First-principles data

Meep, on r2SCAN with the gap of HSE06 gives CrO6TaTi (P42nm) (gap: HSE06, wavelength: 285, period: 78, width: 23, height: 117) a wire-grid polarizer extinction ratio at 285 nm of 6.8 dB and a transmission of the wire grid at 285 nm of 83 %.